## H-covered, 2×2-reconstructed InP(001) surface, reaction Zn(CH3)2(g) + H* → ZnCH3* + CH4(g) (exchange with a surface group; the molecule's C atom bonds to the surface group's H atom, and the rest of the molecule stays on the surface) at a surface P atom, one H on each dimer, 1.39 nm² cell
HSE06-D3(BJ)//r²SCAN+rVV10 results
remark: not checked against measurements
adsorption energy before reaction (negative if bound): -0.71 eV
reaction energy (from the separated reactants to the separated products): -1.26 eV
reaction energy (from the separated reactants to the adsorbed products, before desorption): -1.52 eV
desorption energy of the gaseous product: 0.26 eV

## otherwise Cl-covered Si(001)-2×1, reaction Si2H6(g) → Si2H5* + H* (dissociative adsorption) at the two atoms of one dimer (bare Si and bare Si), 2.36 nm² cell
HSE06-D3(BJ)//r²SCAN+rVV10 with a ωB97M-V cluster correction results
remark: not checked against measurements
adsorption energy before reaction (negative if bound): -0.79 eV
reaction energy (from the separated reactants to the product): -2.52 eV

## Si0.5Ge0.5(100)-(2×1) with one F per dimer atom, etch step F2(g) → F (on a further Si) + F (on its neighbour Ge and a further Si), with the surface's Ge-Si parted (the first reaction of F2 near the Ge-Ge back bond of (*Ge)2GeF2; once the site has reacted with 1 F2), 1.22 nm² cell
RPBE//r²SCAN+rVV10 results
remark: not checked against measurements; one random arrangement of the alloy
adsorption energy before reaction (negative if bound): 0.21 eV
reaction energy (from the separated reactants to the product): -4.90 eV

## bare β-Ga2O3(010), ligand transfer O* + CCl4 → O-CCl3* + Cl*, which hands Cl to a top Ga atom (originally bonded to 3 O), 1.37 nm² cell
HSE06-D3(BJ)//r²SCAN+rVV10 results
remark: not checked against measurements; the surface is metastable, as it has a lower form
adsorption energy before reaction (negative if bound): -0.86 eV
reaction energy (from the separated reactants to the product): -3.12 eV

## clean m-WO3(001), etch step HCl(g) → Cl (on 1 W) + H (on 1 O) (HCl splitting its H-Cl bond, starting over W and O), 1.08 nm² cell
rev-vdW-DF2//r²SCAN+rVV10 results
remark: not checked against measurements
adsorption energy before reaction (negative if bound): -0.53 eV
reaction energy (from the separated reactants to the product): -0.53 eV

## H-covered, 2×2-reconstructed In0.5Ga0.5P(001) surface, reaction InCH3(g) + H* → InH(CH3)* (insertion in a surface bond) at a surface P atom, one H on each dimer, 1.28 nm² cell
HSE06-D3(BJ)//r²SCAN+rVV10 results
remark: not checked against measurements; one random arrangement of the alloy
adsorption energy before reaction (negative if bound): -1.01 eV
reaction energy (from the separated reactants to the product): -1.36 eV

## OH-terminated amorphous InGaZnO4 (6.9 OH/nm²), reaction O-ZrCl3* + H2O → O-ZrCl2(OH)* + HCl (co-reactant's ligand exchange; following O-H* + ZrCl4 → O-ZrCl3* + HCl; the grafted Zr is bonded to one O and one OH of the surface), 1.16 nm² cell
ωB97M-V//r²SCAN+rVV10 results
remark: not checked against measurements; one patch of a glass that a learned potential made; the reference surface relaxed to a lower form
adsorption energy before reaction (negative if bound): -0.84 eV
reaction energy (from the separated reactants to the separated products, at the best site found): 0.36 eV

## amorphous SiO2 with 4.1 OH per nm², etch step (*O)SiF3 + H2(g) → *OH + SiHF3(g) (H2 breaking the last Si-O back bond; once the site has reacted with 2 HF), at the Si that starts bonded to F at 1.56, F at 1.57, F at 1.57 and O at 1.60 Å, whose 1.60 Å bond breaks, 1.45 nm² cell
HSE06-D3(BJ)//r²SCAN+rVV10 results
remark: not checked against measurements; one patch of a glass that a learned potential made; one site of one small amorphous model; the surface is metastable, as it has a lower form
adsorption energy before reaction (negative if bound): -0.10 eV
reaction energy (from the separated reactants to the separated products): 1.20 eV
reaction energy (from the separated reactants to the separated products, at the best site found): 1.02 eV
reaction energy (from the separated reactants to the adsorbed products, before desorption): 0.77 eV